DFT results

Li2S3U (space group C2/m, #12) / DFT-r2SCAN / modulus of rigidity: 24 GPa / E-modulus: 60 GPa
Ge2Ti3 (space group P4/mbm, #127) / DFT-r2SCAN / modulus of rigidity: 92 GPa / E-modulus: 225 GPa
In5Li2 (space group C2/m, #12) / DFT-r2SCAN / modulus of rigidity: 15 GPa / E-modulus: 39 GPa
Na3Co2AlO6 (space group P-3m1) / r2SCAN+U / modulus of rigidity: 106 GPa / E-modulus: 260 GPa
HfFe6Al6 (space group Immm) / DFT-r2SCAN / modulus of rigidity: 98 GPa / E-modulus: 236 GPa
HfNi12Zn3 (space group P4/mmm) / DFT-r2SCAN / modulus of rigidity: 83 GPa / E-modulus: 219 GPa
B4Rh6Sr (space group P6/mmm, #191) / DFT-r2SCAN / modulus of rigidity: 92.8 GPa / E-modulus: 240 GPa
NbO6TiY (space group P2_1/c, #14) / DFT-r2SCAN / modulus of rigidity: 79 GPa / E-modulus: 205 GPa